La$_2$Pd$_2$PBiO$_2$ (P4mm), 2.5 GPa | r2SCAN meta-GGA | atomic volume: 19.2 A^3/atom